Simulation summary

1. thallium scandium gallium chloride (Tl2ScGaCl6) in R-3: r2SCAN+rVV10 4p-projected electron count per Ga site in the occupied bands 0.9, 3p-projected electron count per Cl site in the occupied bands 5.4, chlorine 3p band centre (filled states only, valence band top at zero) -2.49 eV